ordered GaSb0.2As0.8 (Cmc2_1, #36) by HSE06 → calculated minimum direct energy gap 0.51 eV, calculated electronic band gap Eg with SOC included 0.46 eV
In2SeS2 (R-3m) by HSE06 → calculated minimum direct energy gap 1.40 eV, calculated electronic band gap Eg with SOC included 1.04 eV
BeZnSi2As4 (C2, #5) by HSE06 → calculated minimum direct energy gap 1.72 eV, calculated electronic band gap Eg with SOC included 1.62 eV, ρ_calc 4.42 g/cm³, energy above the convex hull of competing phases 8 meV per atom
NbSe3Br (C2/m) by r2SCAN+rVV10 → calculated minimum direct energy gap 0.60 eV
Sr2BeO3 (C2/c, #15) by r2SCAN → calculated minimum direct energy gap 4.33 eV
AgAuSc2O4 (P-6m2, #187) by HSE06 → calculated minimum direct energy gap 3.03 eV, calculated electronic band gap Eg with SOC included 2.45 eV
La3BiO2S4 (P2_1/m, #11) by r2SCAN+rVV10 → calculated minimum direct energy gap 2.16 eV
Na2Ti4O9 (sodium tetratitanate) (P2_1/m, #11) by HSE06 → calculated minimum direct energy gap 4.90 eV
BiScO2(OH)2 (Cm, #8) by HSE06 → calculated minimum direct energy gap 3.32 eV
KBF4 (potassium tetrafluoroborate) (Ia-3d, #230) by HSE06 → calculated minimum direct energy gap 9.48 eV
Sr9Ti4O17 (I4/mmm) by HSE06 → calculated minimum direct energy gap 3.47 eV, calculated electronic band gap Eg with SOC included 3.45 eV
Bi2S3 (R-3m) by r2SCANh → calculated minimum direct energy gap 1.69 eV, ρ_calc 6.25 g/cm³, energy above the convex hull of competing phases 33 meV per atom; vs observed: Bi2S3 (Pnma): smallest direct gap 1.7 eV (electrodeposited film), density 7 g/cm³
Sc2Al2C3 (R-3m, #166) by HSE06 → calculated minimum direct energy gap 1.35 eV
SrTaO2N (strontium tantalum oxynitride) (P2_12_12_1, #19) by HSE06+D3 → calculated minimum direct energy gap 2.11 eV, calculated electronic band gap Eg with SOC included 2.04 eV, ρ_calc 8.20 g/cm³, energy above the convex hull of competing phases -34 meV per atom; vs observed: SrTaO2N (I4/mcm): band gap 2.1 eV; SrTaO2N (perovskite, I4/mcm): optical gap 2.1 eV (powder, from absorption onset wavelength, diffuse reflectance)
CaZr(PO4)2 (Pnma, #62) by HSE06 → calculated minimum direct energy gap 6.36 eV
CsScSe2 (C2/c) by HSE06 → calculated minimum direct energy gap 3.34 eV, ρ_calc 3.80 g/cm³, energy above the convex hull of competing phases 59 meV per atom